First-principles data

| crystal | symmetry | functional | result |
|---|---|---|---|
| Li₂C₂O₄·8H₂O | P1̄ | r²SCAN+rVV10 | formation energy per atom -1.22 eV atom⁻¹ |
| IrFe₃O₆ | Ia3̄ | DFT-HSE06 | magnetic moment per atom 0.00 μB/atom |